DFT results

1. the reaction AlH(CH3)2* → AlH(CH3)* + CH3* on Al-terminated Al3Ta(110) precovered with 17.9 Ta per nm², 1.4 nm² cell: harmonic transition-state theory on r2SCAN+rVV10//rev-vdW-DF2 (remark: the same calculation in rev-vdW-DF2 missed its lab check on clean surfaces' barriers; an adsorbed state may be short-lived; the barrier may be too high, as the path starts above the reactants' lowest state; further bonds break past the saddle) log10 of the backward rate constant in s⁻¹ (300 °C, per site at unit coverages) 3.8
2. SiH3CH3* dissociation to SiH2CH3* and H* on C6H6-precovered (1.7 nm⁻²), Si-terminated C54-TiSi2(111), supercell area of 1.82 nm²: harmonic transition-state theory on rev-vdW-DF2 (remark: this method missed its lab check on clean surfaces' barriers) log10 of the backward rate constant in s⁻¹ (300 °C, per site at unit coverages) 9.0